DFT results

compound & symmetry & system & method & remark & result \\
\hline
gallium(III) nitride & F-43m & in tension along [100], other stresses relaxed & DFT-r2SCAN & - & energy relative to the unstrained structure at 15% tensile strain 163.0 meV atom⁻¹; energy relative to the unstrained structure at 17.5% tensile strain 224.5 meV atom⁻¹; energy relative to the unstrained structure at 20% tensile strain 295.9 meV atom⁻¹; energy relative to the unstrained structure at 22.5% tensile strain 376.3 meV atom⁻¹; energy relative to the unstrained structure at 25% tensile strain 465.4 meV atom⁻¹; energy relative to the unstrained structure at 27.5% tensile strain 562.1 meV atom⁻¹ \\
ruthenium monosilicide & Pm-3m & in compression along [111], other stresses relaxed & DFT-r2SCAN & - & elastic strain energy per atom under a compressive strain of 0.8% 0.5 meV atom⁻¹; elastic strain energy per atom under a compressive strain of 2% 3.4 meV atom⁻¹; elastic strain energy per atom under a compressive strain of 4% 16.1 meV atom⁻¹; elastic strain energy per atom under a compressive strain of 6% 43.1 meV atom⁻¹; elastic strain energy per atom under a compressive strain of 8% 90.2 meV atom⁻¹; elastic strain energy per atom under a compressive strain of 10% 164.1 meV atom⁻¹ \\
NaCl & Fm-3m & in tension along [100], other stresses relaxed & DFT-r2SCAN & past the first instability in r2SCAN & energy relative to the unstrained structure at 14.4% tensile strain 43.9 meV atom⁻¹; energy relative to the unstrained structure at 15% tensile strain 46.6 meV atom⁻¹; energy relative to the unstrained structure at 15.6% tensile strain 49.3 meV atom⁻¹; energy relative to the unstrained structure at 16.2% tensile strain 52.0 meV atom⁻¹; energy relative to the unstrained structure at 17.5% tensile strain 57.4 meV atom⁻¹; energy relative to the unstrained structure at 20% tensile strain 68.0 meV atom⁻¹ \\
cobalt monosilicide & P2_13 & B20 structure, in tension along [100], other stresses relaxed & DFT-r2SCAN & - & energy relative to the unstrained structure at 15% tensile strain 141.0 meV atom⁻¹; energy relative to the unstrained structure at 17.5% tensile strain 176.1 meV atom⁻¹; energy relative to the unstrained structure at 20% tensile strain 212.1 meV atom⁻¹; energy relative to the unstrained structure at 22.5% tensile strain 248.7 meV atom⁻¹; energy relative to the unstrained structure at 25% tensile strain 285.4 meV atom⁻¹; energy relative to the unstrained structure at 27.5% tensile strain 321.6 meV atom⁻¹ \\
tungsten & Im-3m & ordered substitutional alloy with Ca occupying 1/16 of the W sites, neutral W15Ca cell of symmetry Pm-3m, in tension along [100], other stresses relaxed & DFT-r2SCAN & - & energy relative to the unstrained structure at 1% tensile strain 1.8 meV atom⁻¹; energy relative to the unstrained structure at 2.5% tensile strain 11.0 meV atom⁻¹; energy relative to the unstrained structure at 5% tensile strain 41.4 meV atom⁻¹; energy relative to the unstrained structure at 7.5% tensile strain 87.0 meV atom⁻¹; energy relative to the unstrained structure at 10% tensile strain 142.9 meV atom⁻¹; energy relative to the unstrained structure at 12.5% tensile strain 204.7 meV atom⁻¹ \\
V2AlC & P63/mmc & MAX-phase structure, in shear on (0001) along [2-1-10], other stresses relaxed & DFT-r2SCAN & - & strain energy at 1.4% shear strain 1.1 meV atom⁻¹; strain energy at 3.5% shear strain 7.2 meV atom⁻¹; strain energy at 7% shear strain 27.9 meV atom⁻¹; strain energy at 10.5% shear strain 60.0 meV atom⁻¹; strain energy at 12.2% shear strain 79.1 meV atom⁻¹; strain energy at 14% shear strain 99.4 meV atom⁻¹ \\
beryllium selenide & F-43m & in shear on (111) along [11-2], other stresses relaxed & DFT-r2SCAN & - & strain energy at 1.4% shear strain 0.5 meV atom⁻¹; strain energy at 3.5% shear strain 3.0 meV atom⁻¹; strain energy at 7% shear strain 11.7 meV atom⁻¹; strain energy at 10.5% shear strain 25.3 meV atom⁻¹; strain energy at 14% shear strain 43.3 meV atom⁻¹; strain energy at 17.5% shear strain 65.0 meV atom⁻¹ \\
GaSb & F-43m & in biaxial tension in (111), equal strains in the plane, free along its normal & DFT-r2SCAN & - & strain energy Es at biaxial strain ε = 24% 669.7 meV atom⁻¹; strain energy Es at biaxial strain ε = 26% 744.2 meV atom⁻¹ \\
zirconium mononitride & Fm-3m & in shear on (001) along [100], other stresses relaxed & DFT-r2SCAN & - & strain energy at 21% shear strain 216.6 meV atom⁻¹; strain energy at 24.5% shear strain 291.6 meV atom⁻¹; strain energy at 28% shear strain 372.9 meV atom⁻¹; strain energy at 30.4% shear strain 430.2 meV atom⁻¹; strain energy at 31.5% shear strain 458.3 meV atom⁻¹; strain energy at 33.2% shear strain 501.1 meV atom⁻¹ \\
silicon carbide & F-43m & in compression along [111], other stresses relaxed & DFT-r2SCAN & - & elastic strain energy per atom under a compressive strain of 24% 1250.4 meV atom⁻¹; elastic strain energy per atom under a compressive strain of 26% 1447.3 meV atom⁻¹; elastic strain energy per atom under a compressive strain of 28% 1635.7 meV atom⁻¹ \\
AlMo3 & Pm-3n & Cr3Si-type structure, in tension along [110], other stresses relaxed & DFT-r2SCAN & - & energy relative to the unstrained structure at 1% tensile strain 1.4 meV atom⁻¹; energy relative to the unstrained structure at 2.5% tensile strain 8.6 meV atom⁻¹; energy relative to the unstrained structure at 5% tensile strain 32.7 meV atom⁻¹; energy relative to the unstrained structure at 7.5% tensile strain 69.7 meV atom⁻¹; energy relative to the unstrained structure at 10% tensile strain 117.0 meV atom⁻¹; energy relative to the unstrained structure at 12.5% tensile strain 172.2 meV atom⁻¹ \\
Cu & Fm-3m & ordered alloy with Nb on 1 of 16 Cu sites, neutral Cu15Nb cell of symmetry Im-3m, in tension along [110], other stresses relaxed & DFT-r2SCAN & - & energy relative to the unstrained structure at 1% tensile strain 0.5 meV atom⁻¹; energy relative to the unstrained structure at 2.5% tensile strain 2.6 meV atom⁻¹; energy relative to the unstrained structure at 5% tensile strain 8.7 meV atom⁻¹; energy relative to the unstrained structure at 6.2% tensile strain 12.3 meV atom⁻¹; energy relative to the unstrained structure at 7.5% tensile strain 15.9 meV atom⁻¹; energy relative to the unstrained structure at 10% tensile strain 21.9 meV atom⁻¹ \\
niobium mononitride & Fm-3m & in biaxial tension in (110), equal strains in the plane, free along its normal & DFT-r2SCAN & in r2SCAN the structure is unstable, or nearly so, even before it's strained & strain energy Es at biaxial strain ε = 20% 826.0 meV atom⁻¹; strain energy Es at biaxial strain ε = 22% 979.3 meV atom⁻¹; strain energy Es at biaxial strain ε = 24% 1141.6 meV atom⁻¹; strain energy Es at biaxial strain ε = 26% 1310.3 meV atom⁻¹; strain energy Es at biaxial strain ε = 28% 1481.4 meV atom⁻¹; strain energy Es at biaxial strain ε = 30% 1653.1 meV atom⁻¹ \\
Ni3Sn4 & C2/m & Ni3Sn4-type structure, axes b < c < a, β = 105°, in tension along [100], other stresses relaxed & DFT-r2SCAN & - & energy relative to the unstrained structure at 13.1% tensile strain 107.3 meV atom⁻¹; energy relative to the unstrained structure at 13.8% tensile strain 115.2 meV atom⁻¹; energy relative to the unstrained structure at 14.1% tensile strain 119.1 meV atom⁻¹; energy relative to the unstrained structure at 14.4% tensile strain 121.9 meV atom⁻¹; energy relative to the unstrained structure at 15% tensile strain 127.5 meV atom⁻¹ \\
hafnium mononitride & Fm-3m & in shear on (111) along [11-2], other stresses relaxed & DFT-r2SCAN & past the first instability in r2SCAN & strain energy at 28% shear strain 456.7 meV atom⁻¹; strain energy at 31.5% shear strain 552.8 meV atom⁻¹; strain energy at 35% shear strain 652.8 meV atom⁻¹; strain energy at 38.5% shear strain 756.2 meV atom⁻¹; strain energy at 42% shear strain 861.5 meV atom⁻¹; strain energy at 45.5% shear strain 972.3 meV atom⁻¹ \\
BTO & P4mm & tetragonal perovskite structure, in tension along [111], other stresses relaxed & DFT-r2SCAN & in r2SCAN the structure is unstable, or nearly so, even before it's strained; the structure may change to another form before the highest stress & energy relative to the unstrained structure at 8.4% tensile strain 43.5 meV atom⁻¹; energy relative to the unstrained structure at 8.8% tensile strain 46.6 meV atom⁻¹; energy relative to the unstrained structure at 10% tensile strain 58.9 meV atom⁻¹; energy relative to the unstrained structure at 11.2% tensile strain 71.7 meV atom⁻¹; energy relative to the unstrained structure at 11.9% tensile strain 78.1 meV atom⁻¹; energy relative to the unstrained structure at 12.5% tensile strain 84.7 meV atom⁻¹ \\